Computed values

Task: estimate the GGA-PBEsol result for AsPbPd5 (P4/mmm) (under biaxial strain of -2.4% in the (001) plane, other dimensions fixed).
Answer: optical reflectivity at a wavelength of 589 nm 63.55 %, index of refraction n for 589 nm light 3.239, Im(ñ) at 589 nm 4.192, index of refraction n for 193 nm light 1.606 and Im(ñ) at 193 nm 1.787

Q: What does r²SCAN give for zeta′-Au5Sn (under +1.5% shear between [0001] and [1-100])?
A: The optical reflectivity at a wavelength of 589 nm is 72.00 %, the index of refraction n for 589 nm light is 1.711, the Im(ñ) at 589 nm is 4.135, the index of refraction n for 193 nm light is 1.491 and the Im(ñ) at 193 nm is 1.682.

Q: What does MN12-SX give for 2H-Te2W ([11-20] axis strained uniaxially by -0.75%)?
A: The optical reflectivity at a wavelength of 589 nm is 41.34 %, the index of refraction n for 589 nm light is 4.370, the Im(ñ) at 589 nm is 0.981, the index of refraction n for 193 nm light is 1.563 and the Im(ñ) at 193 nm is 2.465.

Q: What does HSE give for CaSbO3 (R-3) (+1.5% shear strain between [11-20] and [0001])?
A: The optical reflectivity at a wavelength of 589 nm is 14.52 %, the index of refraction n for 589 nm light is 2.231, the Im(ñ) at 589 nm is 0.000, the index of refraction n for 193 nm light is 2.311 and the Im(ñ) at 193 nm is 0.735.